With PET-OMat-S (machine-learned potential), we obtain for the (110) face of cobalt nickel boride (CoNi3B2) [Fmm2] (t_film = 7.2 Å) a surface energy σ of 2.35 J/m².